Calculated properties

With DFT-r2SCAN, we obtain for tetragonal V3Mn6C (vanadium manganese carbide) (space group I4/mmm, no. 139) a total magnetic moment per atom of 0.00 μ_B/atom.

Calculations on cubic ScNi3H (scandium nickel hydride) (space group Pm-3m, no. 221) with DFT-PBEsol yield a total magnetic moment per atom of 0.00 μ_B/atom.

With DFT-r2SCAN, we obtain for orthorhombic ScS2 (scandium sulfide) (space group Pnma, no. 62) a total magnetic moment per atom of 0.00 μ_B/atom.

Calculations on monoclinic PdIn2Se4 (palladium indium selenide) (space group P21/c, no. 14) with r2SCAN+rVV10 yield a total magnetic moment per atom of 0.00 μ_B/atom.

Calculations on CaSi2O5 (space group Pbam) with DFT-r2SCAN yield a total magnetic moment per atom of 0.00 μ_B/atom.

With DFT-r2SCAN, we obtain for Sr2AgF7 (space group P21) a total magnetic moment per atom of 0.00 μ_B/atom.

With r2SCAN+U, we obtain for orthorhombic Sr2YCoO5 (strontium yttrium cobalt oxide) (space group Pbcm, no. 57) a total magnetic moment per atom of 0.00 μ_B/atom.

Calculations on Li2Ti3Bi2Te2 (space group P-3m1) with DFT-r2SCAN yield a total magnetic moment per atom of 0.00 μ_B/atom.

Calculations on La2IrO4 (space group C2/m) with DFT-r2SCAN (remark: the magnetic order is undecided) yield a total magnetic moment per atom of 0.00 μ_B/atom.

Calculations on InGe2 (space group C2/m) with DFT-r2SCAN yield a total magnetic moment per atom of 0.00 μ_B/atom.

Calculations on monoclinic Ni2Cr2Se5 (nickel chromium selenide) (space group C2/m, no. 12) with r2SCAN+rVV10 (remark: the magnetic order is undecided) yield a total magnetic moment per atom of 0.67 μ_B/atom.

Calculations on AlP3O6N2 (space group C2) with r2SCAN+rVV10 yield a total magnetic moment per atom of 0.00 μ_B/atom.

Calculations on orthorhombic Ti-Fe-Rh-Sn compound Ti3Fe2Rh3Sn3 (space group Imm2, no. 44) with DFT-r2SCAN yield a total magnetic moment per atom of 0.00 μ_B/atom.

Calculations on MgMnB4 (space group Pbam) with DFT-r2SCAN yield a total magnetic moment per atom of 0.00 μ_B/atom.

With DFT-r2SCAN, we obtain for monoclinic La-Ru compound La3Ru7 (space group P21/m, no. 11) a total magnetic moment per atom of 0.00 μ_B/atom.

With r2SCAN+U, we obtain for orthorhombic Nb2VO6 (niobium vanadium oxide) (space group Pbcn, no. 60) a total magnetic moment per atom of 0.00 μ_B/atom.

With DFT-r2SCAN, we obtain for orthorhombic BaZn2S3 (barium zinc sulfide) (space group Pca21, no. 29) a total magnetic moment per atom of 0.00 μ_B/atom.

With r2SCANh, we obtain for defect chalcopyrite cadmium aluminum sulfide (space group I-4, no. 82) a total magnetic moment per atom of 0.00 μ_B/atom.

With DFT-r2SCAN, we obtain for rhombohedral ScZrO3 (scandium zirconium oxide) (space group R32, no. 155) a total magnetic moment per atom of 0.00 μ_B/atom.

With r2SCAN+U, we obtain for orthorhombic Be4MnO5 (beryllium manganese oxide) (space group Cmc21, no. 36) a total magnetic moment per atom of 0.00 μ_B/atom.

With r2SCAN+rVV10, we obtain for orthorhombic HgGa2S2 (mercury gallium sulfide) (space group Pbca, no. 61) a total magnetic moment per atom of 0.00 μ_B/atom.

With r2SCAN+U, we obtain for rhombohedral Gd2Ni2O5 (gadolinium nickel oxide) (space group R32, no. 155) a total magnetic moment per atom of 0.16 μ_B/atom.

Calculations on rhombohedral MgVO2 (magnesium vanadium oxide) (space group R-3m, no. 166) with r2SCAN+U yield a total magnetic moment per atom of 0.00 μ_B/atom.

Calculations on orthorhombic Cs2HgS2 (cesium mercury sulfide) (space group Pbam, no. 55) with r2SCAN+rVV10 yield a total magnetic moment per atom of 0.00 μ_B/atom.